a shorted capacitor of tetragonal (P4mm) BaTiO3 (001) between Pt(001) electrodes (17 cation planes thick, ending in BaO, fcc Pt strained to fit the film, abrupt single-domain model, with Sr in place of all the outermost cations at its top interface, polarized away from the top interface) was studied in TASK on r²SCAN+rVV10 geometries (remark: the same calculation in HSE06 missed its lab check), where its Schottky barrier for electrons ΦBn (P away from the contact) equals 1.09 eV, its electron injection barrier at the electrode to which the polarization points equals 1.39 eV, its p-type SBH (polarization away from the interface) equals 1.54 eV and its hole barrier height for polarization directed toward the interface equals 1.23 eV.
the activated complex of the bimolecular gas-phase abstraction in which WO2Cl2 and GeH3 react to form WO2Cl and GeH3Cl (on the doublet surface) was studied in ωB97X-D3(BJ), where its length of the breaking W–Cl bond equals 2.47 Å, its MBO(W–Cl) for the breaking bond equals 0.56, its distance between the Ge and Cl atoms of the bond being made equals 2.37 Å and its Mayer bond order of the forming Ge-Cl bond equals 0.60.